Computed values

LAK gives trigonal MnGeN2 (P3m1) (+2% (0001) biaxial strain) (remark: not the ground state) a net spin moment of 1.19 μB/atom.